At the HSE06 (relaxed in HSE06) level, oxygen interstitial in low-density a-InGaZnO$_{4}$ with a density of 4.75 g cm⁻³ (site of a peroxide dumbbell at defect charge 0, one O lying 1.89 Å from Ga and 2.15 Å from In, its partner 2.05 Å from Zn and 2.22 Å from In) (remark: a learned potential made the glass; not checked against measurements, and a related check on crystals missed; one site in one model; includes a lasting rearrangement of the glass; a lower form of another sort isn't counted) shows a transition level below conduction band (0/-1) of 0.78 eV, a transition level below conduction band (-1/-2) of 1.78 eV, a transition level above valence band (0/-1) of 1.85 eV and a transition level above valence band (-1/-2) of 0.85 eV.